## Sc₄GeTe₄ (space group C2/m), (110) face, film 7.6 angstroms in thickness
HSE06 results
ionization energy: 4.98 eV

## Mg₂YAg (space group F4̄3m), (110) face, film 12.4 angstroms in thickness
rev-vdW-DF2 results
remark: doubtful: it includes the strain energy of another functional's geometry
γ_surf: 1.02 J/m2

## Y2Pd2Pt4Si (space group C2/m)
PBEsol results
E_form: -1.04 eV/atom

## ZrSn2Se6 (space group P-3m1), neutral Zr vacancy, 36-atom cell
HSE06+D3(BJ) results
theoretical largest energy gap near the Fermi level: 0.611 eV
theoretical highest occupied to lowest unoccupied eigenvalue gap: 0.021 eV

## Ba2Zn2Al (space group C2/m), Ag substituting for Zn (9-fold site), 1 in 12
HSE06 results
remark: doubtful: it relaxed to a cell whose proportions differ from the given one's by over 8%
DOS near E_F (about ±0.4 eV): 0.684 states/eV per atom

## Y₂Rh₂Zn (space group Immm), (010) face, film 11.6 angstroms in thickness
optB88-vdW results
WF: 3.19 eV

## NiAs-type scandium monotelluride, Cd atom occupying a Sc lattice site (Cd(Sc)), sublattice concentration 1/24
PBEsol results
DOS near E_F (about ±0.4 eV): 0.755 states/eV per atom

## Y5Ge3 (space group P63/mcm), Cr substituting for Ge, 1 in 12
vdW-DF results
remark: doubtful
total spin magnetic moment of the cell: 2.92 μB